Calculated properties

When rhombohedral As2Ni2O8Sr [R-3] is calculated with r2SCAN+U, the maximum phonon frequency is 924 cm^-1, the highest LO phonon frequency at Γ is 919 cm^-1, the average phonon frequency is 378 cm^-1, the θD (from mean phonon frequency) is 724 K, the largest phonon band gap is 245 cm^-1 and the phonon zero-point energy EZP is 70.2 meV atom⁻¹.
When monoclinic BeCaFO4P [P2_1/c] is calculated with r²SCAN, the maximum phonon frequency is 1191 cm^-1, the highest LO phonon frequency at Γ is 1190 cm^-1, the average phonon frequency is 503 cm^-1, the θD (from mean phonon frequency) is 965 K, the largest phonon band gap is 96 cm^-1 and the phonon zero-point energy EZP is 93.6 meV atom⁻¹.
When FeAu [P4/mmm] is calculated with r²SCAN, the maximum phonon frequency is 219 cm^-1, the average phonon frequency is 130 cm^-1, the θD (from mean phonon frequency) is 249 K, the largest phonon band gap is 0 cm^-1, the phonon zero-point energy EZP is 24.1 meV atom⁻¹ and the specific isochoric heat capacity cv at T = 298 K is 0.190 J/(g K).
We ran r²SCAN on triclinic Lu4O12Zr3 [P-1] and found that its maximum phonon frequency is 743 cm^-1, its average phonon frequency is 338 cm^-1, its θD (from mean phonon frequency) is 648 K, its largest phonon band gap is 10 cm^-1, its phonon zero-point energy EZP is 62.8 meV atom⁻¹ and its specific isochoric heat capacity cv at T = 298 K is 0.319 J/(g K).
We ran r2SCAN+U on monoclinic O7V3 [C2/c] and found that its maximum phonon frequency is 1097 cm^-1, its average phonon frequency is 421 cm^-1, its θD (from mean phonon frequency) is 807 K, its largest phonon band gap is 12 cm^-1, its phonon zero-point energy EZP is 78.3 meV atom⁻¹ and its specific isochoric heat capacity cv at T = 298 K is 0.670 J/(g K).
When orthorhombic CuPPtS2 [Cmc2_1] is calculated with r²SCAN (remark: may be too low, without LO-TO splitting), the maximum phonon frequency is 489 cm^-1.
When monoclinic Ca2HfO6W [P2_1/c] is calculated with r2SCAN+U, the maximum phonon frequency is 797 cm^-1, the average phonon frequency is 325 cm^-1, the θD (from mean phonon frequency) is 624 K, the largest phonon band gap is 59 cm^-1, the phonon zero-point energy EZP is 60.5 meV atom⁻¹ and the specific isochoric heat capacity cv at T = 298 K is 0.369 J/(g K).
We ran r²SCAN on orthorhombic CaGeSr [Pnma] and found that its maximum phonon frequency is 212 cm^-1, its highest LO phonon frequency at Γ is 209 cm^-1, its average phonon frequency is 126 cm^-1, its θD (from mean phonon frequency) is 241 K, its largest phonon band gap is 10 cm^-1 and its phonon zero-point energy EZP is 23.4 meV atom⁻¹.
We ran r²SCAN on CuZnGaSe3 [Cm] and found that its maximum phonon frequency is 278 cm^-1, its highest LO phonon frequency at Γ is 278 cm^-1, its average phonon frequency is 154 cm^-1, its θD (from mean phonon frequency) is 296 K, its largest phonon band gap is 7 cm^-1 and its phonon zero-point energy EZP is 28.7 meV atom⁻¹.
When monoclinic CrMn2Se6 [C2/m] is calculated with r2SCAN+rVV10, the maximum phonon frequency is 292 cm^-1, the average phonon frequency is 166 cm^-1, the θD (from mean phonon frequency) is 318 K, the largest phonon band gap is 27 cm^-1, the phonon zero-point energy EZP is 30.8 meV atom⁻¹ and the specific isochoric heat capacity cv at T = 298 K is 0.332 J/(g K).
We ran r²SCAN on BaPtSn3 [I4mm] and found that its maximum phonon frequency is 178 cm^-1, its average phonon frequency is 103 cm^-1, its θD (from mean phonon frequency) is 198 K, its largest phonon band gap is 0 cm^-1, its phonon zero-point energy EZP is 19.2 meV atom⁻¹ and its specific isochoric heat capacity cv at T = 298 K is 0.177 J/(g K).
We ran r²SCAN on Sc7In3N2 [Cmmm] and found that its maximum phonon frequency is 524 cm^-1, its average phonon frequency is 228 cm^-1, its θD (from mean phonon frequency) is 438 K, its largest phonon band gap is 62 cm^-1, its phonon zero-point energy EZP is 42.4 meV atom⁻¹ and its specific isochoric heat capacity cv at T = 298 K is 0.387 J/(g K).
When monoclinic O5Ti3 [C2/m] is calculated with r2SCAN+U, the maximum phonon frequency is 815 cm^-1, the highest LO phonon frequency at Γ is 815 cm^-1, the average phonon frequency is 374 cm^-1, the θD (from mean phonon frequency) is 718 K, the largest phonon band gap is 0 cm^-1 and the phonon zero-point energy EZP is 69.6 meV atom⁻¹.
When cryolite-type F6FeNa3 is calculated with r2SCAN+U, the maximum phonon frequency is 568 cm^-1, the highest LO phonon frequency at Γ is 568 cm^-1, the average phonon frequency is 250 cm^-1, the θD (from mean phonon frequency) is 479 K, the largest phonon band gap is 33 cm^-1 and the phonon zero-point energy EZP is 46.4 meV atom⁻¹.
We ran r2SCAN+rVV10 on rhombohedral As2CdK4 [R-3m] and found that its maximum phonon frequency is 276 cm^-1, its highest LO phonon frequency at Γ is 276 cm^-1, its average phonon frequency is 103 cm^-1, its θD (from mean phonon frequency) is 198 K, its largest phonon band gap is 53 cm^-1 and its phonon zero-point energy EZP is 19.2 meV atom⁻¹.
We ran r2SCAN+U on rhombohedral F6HfNi [R-3] and found that its maximum phonon frequency is 655 cm^-1, its average phonon frequency is 276 cm^-1, its θD (from mean phonon frequency) is 530 K, its largest phonon band gap is 129 cm^-1, its phonon zero-point energy EZP is 51.4 meV atom⁻¹ and its specific isochoric heat capacity cv at T = 298 K is 0.477 J/(g K).
We ran r²SCAN on hexagonal CrO8Pt3 [P6_3mc] (remark: may be too low, without LO-TO splitting) and found that its maximum phonon frequency is 641 cm^-1.
When SnGe3O8 [Immm] is calculated with r²SCAN, the maximum phonon frequency is 857 cm^-1, the average phonon frequency is 430 cm^-1, the θD (from mean phonon frequency) is 825 K, the largest phonon band gap is 22 cm^-1, the phonon zero-point energy EZP is 80.0 meV atom⁻¹ and the specific isochoric heat capacity cv at T = 298 K is 0.449 J/(g K).
We ran r²SCAN on KOsF6 [R-3] and found that its maximum phonon frequency is 680 cm^-1, its average phonon frequency is 277 cm^-1, its θD (from mean phonon frequency) is 531 K, its largest phonon band gap is 314 cm^-1, its phonon zero-point energy EZP is 51.5 meV atom⁻¹ and its specific isochoric heat capacity cv at T = 298 K is 0.481 J/(g K).
When rhombohedral GaGeLiO4 [R-3] is calculated with r²SCAN, the maximum phonon frequency is 879 cm^-1, the highest LO phonon frequency at Γ is 879 cm^-1, the average phonon frequency is 416 cm^-1, the θD (from mean phonon frequency) is 797 K, the largest phonon band gap is 118 cm^-1 and the phonon zero-point energy EZP is 77.3 meV atom⁻¹.
We ran r²SCAN on barium tetragermanate-type BaO9Si4 [P321] and found that its maximum phonon frequency is 1132 cm^-1, its highest LO phonon frequency at Γ is 1105 cm^-1, its average phonon frequency is 522 cm^-1, its θD (from mean phonon frequency) is 1001 K, its largest phonon band gap is 69 cm^-1 and its phonon zero-point energy EZP is 97.0 meV atom⁻¹.
We ran r²SCAN on monoclinic IrMoO6 [P2_1/c] (remark: has imaginary modes; may be too low, without LO-TO splitting) and found that its maximum phonon frequency is 964 cm^-1.
We ran r²SCAN on orthorhombic LiNb2O5 [Cmcm] (remark: may be too low, without LO-TO splitting) and found that its maximum phonon frequency is 789 cm^-1.
We ran r2SCAN+U on trigonal FeGaIrO6 [P-31c] (remark: may be too low, without LO-TO splitting) and found that its maximum phonon frequency is 729 cm^-1.
When CuMnGeS4 [Imma] is calculated with r²SCAN, the maximum phonon frequency is 381 cm^-1, the average phonon frequency is 209 cm^-1, the θD (from mean phonon frequency) is 400 K, the largest phonon band gap is 0 cm^-1, the phonon zero-point energy EZP is 38.8 meV atom⁻¹ and the specific isochoric heat capacity cv at T = 298 K is 0.497 J/(g K).
We ran r²SCAN on Li2SeO4·H2O [P21] and found that its maximum phonon frequency is 3655 cm^-1, its highest LO phonon frequency at Γ is 3654 cm^-1, its average phonon frequency is 670 cm^-1, its θD (from mean phonon frequency) is 1286 K, its largest phonon band gap is 1800 cm^-1 and its phonon zero-point energy EZP is 124.7 meV atom⁻¹.
We ran r²SCAN on InS2Tl-III and found that its maximum phonon frequency is 289 cm^-1, its average phonon frequency is 141 cm^-1, its θD (from mean phonon frequency) is 271 K, its largest phonon band gap is 0 cm^-1, its phonon zero-point energy EZP is 26.3 meV atom⁻¹ and its specific isochoric heat capacity cv at T = 298 K is 0.247 J/(g K).
When rhombohedral FeH6O12P3 [R-3c] is calculated with r2SCAN+U (remark: has imaginary modes), the maximum phonon frequency is 3648 cm^-1 and the highest LO phonon frequency at Γ is 3648 cm^-1.
When La2Pt2O5 [P42/m] is calculated with r²SCAN, the maximum phonon frequency is 611 cm^-1, the highest LO phonon frequency at Γ is 611 cm^-1, the average phonon frequency is 305 cm^-1, the θD (from mean phonon frequency) is 585 K, the largest phonon band gap is 56 cm^-1 and the phonon zero-point energy EZP is 56.7 meV atom⁻¹.
We ran r²SCAN on tetragonal Ba2Nb5O9 [P4/mmm] (remark: may be too low, without LO-TO splitting) and found that its maximum phonon frequency is 674 cm^-1.
We ran r²SCAN on trigonal LiNaNb2Se4 [P-3m1] and found that its maximum phonon frequency is 391 cm^-1, its highest LO phonon frequency at Γ is 391 cm^-1, its average phonon frequency is 193 cm^-1, its θD (from mean phonon frequency) is 370 K, its largest phonon band gap is 0 cm^-1 and its phonon zero-point energy EZP is 35.9 meV atom⁻¹.
When rhombohedral Ba2BiO6Y [R-3] is calculated with r²SCAN, the maximum phonon frequency is 691 cm^-1, the average phonon frequency is 265 cm^-1, the θD (from mean phonon frequency) is 508 K, the largest phonon band gap is 109 cm^-1, the phonon zero-point energy EZP is 49.3 meV atom⁻¹ and the specific isochoric heat capacity cv at T = 298 K is 0.316 J/(g K).